Calculated properties

| crystal | space group | case | functional | remark | surface energy σ [J/m2] |
|---|---|---|---|---|---|
| ordered Cs₀.₅Li₀.₅CuBr₂ | #23 | (100) face, 9.8 Å slab | r2SCAN+D4+SOC | doubtful: it includes the strain energy of another functional's geometry | 0.27 |
| ScTiAg₄ | #123 | (101) face, 12.8 Å slab | SevenNet-l3i5 (machine-learned potential) | - | 1.20 |
| TiPdGe | #186 | (11-20) face, 8.4 Å slab | DFT-LDA | doubtful: it includes the strain energy of another functional's geometry | 2.07 |
| Sc₅S₂ | #15 | (100) face, 14.5 Å slab | HISS | doubtful: it includes the strain energy of another functional's geometry | 1.55 |
| Pt₅Cu₄ | #139 | (110) face, 11.4 Å slab | r2SCAN+D3(BJ)-ATM | - | 2.13 |
| Co6PdNi | P3m1 | (11-20) surface, 5.0 Å film | HSEsol | doubtful: it includes the strain energy of another functional's geometry | 1.81 |
| AcHO₂ | #11 | (100) face, 17.3 Å slab | r2SCAN+D3(BJ)-ATM | doubtful: it includes the strain energy of another functional's geometry | 0.65 |
| SrLaNiO₄ | #107 | (100) face, 3.8 Å slab | DFT (PBEsol) | - | 0.99 |